Simulation summary

## rutile TiO2 (space group P42/mnm), N on O's site
r2SCAN meta-GGA results
remark: this charge state isn't settled
d_NN(N–O) at q = +5: 1.40 angstrom
off-center distance of the N dopant, charge state +5: 1.73 angstrom
d_NN(N–O) at q = +4: 1.35 angstrom
off-center distance of the N dopant, charge state +4: 1.35 angstrom